formula, symmetry, functional, remark, energy of mixing from Be2Zn3O5 and Be2Mg3O5 in the Imm2 structure [meV/atom]
Be2MgZn2O5, Cm, PBE+U, doubtful: it includes the strain energy of another functional's geometry, -2.717